| Compound | Space group | Method | Remark | Result |
|---|---|---|---|---|
| CuLi$_{4}$AsBrCl | Imm2, orthorhombic | PBEsol | - | hole effective mass m$_{h}$* harmonically averaged over directions 0.899 m_e |
| Al$_{5}$N$_{2}$PAs$_{2}$ | Cm, monoclinic | r²SCAN | - | Al-site bond distance averaged over the first neighbor shell 2.118 angstrom |
| GaCuV$_{4}$ | Cmmm, orthorhombic | HSE06 | - | computed band gap 0.00 eV |
| Rh$_{7}$Ru | Fm$\bar{3}$m, cubic | revTPSS | - | formation energy 0.02 eV/atom |
| PdPtSc$_{2}$ | P4/mmm, tetragonal | PET-OMat-S (machine-learned potential) | without LO-TO splitting | top zone-centre optical mode 268 cm-1 |
| W$_{2}$Nb$_{2}$CN$_{3}$ | Pmm2, orthorhombic | r²SCAN | - | room-temperature resistivity 65.4 μΩ cm |
| RhTlRb$_{2}$F$_{6}$ | Fm$\bar{3}$m, cubic | B1WC | - | computed band gap 4.00 eV |
| NaLiS | P4/nmm | PET-OMAD-S (machine-learned potential) | - | bulk modulus 36 GPa |
| AgSrSi$_{3}$ | I4mm, tetragonal | PET-OMAD-S (machine-learned potential) | - | lowest optical-branch frequency at the BZ center (negative for an imaginary mode) 95.87 cm-1 |
| Rh2Cu3 | I4/mmm | r2SCAN+D3(BJ)-ATM | - | computed band gap 0.00 eV |
| AlHf$_{2}$O | P6$_{3}$/mmc, hexagonal | PBEsol | - | D(E) averaged from about 0.2 eV below to about 0.2 eV above E$_{F}$ 0.540 states/eV per atom; Hill-averaged shear modulus G$_{H}$ 89.07 GPa; aggregate Young's modulus Y (VRH) 225.4 GPa; elastic stiffness constant C$_{11}$ 274.9 GPa; elastic stiffness constant C$_{12}$ 78.71 GPa; elastic stiffness constant C$_{13}$ 123.9 GPa |
| Mg4P6As12S | I-43m | PBEsol | doubtful: the gap is so narrow that the bands may be inverted | conduction-band effective mass 0.87 m_e |
| LuScAs2O8 | I-4m2 | HSE06 | - | crystallographic density D$_{x}$ 5.686 g/cm3; average nearest-neighbor distance ⟨d$_{NN}$⟩ 1.769 angstrom; a-axis lattice constant 6.870 angstrom; c lattice constant 6.161 angstrom; average nearest-neighbor distance at the 4-coordinate As site 1.680 angstrom |
| HfLi$_{2}$BaSe$_{3}$S | Cm, monoclinic | r²SCAN | - | lowest optical-branch frequency at the BZ center (negative for an imaginary mode) 67.83 cm-1; ⟨ε$_{∞}$⟩ 4.825; directionally averaged long-wavelength refractive index 2.197 |
| LaScS2 | R-3m | SevenNet-l3i5 (machine-learned potential) | - | lowest optical-branch frequency at the BZ center (negative for an imaginary mode) 112.8 cm-1 |
| Au$_{2}$ScLuO$_{6}$ | P2/m, monoclinic | HISS | - | V/N 13.2 Å3/atom |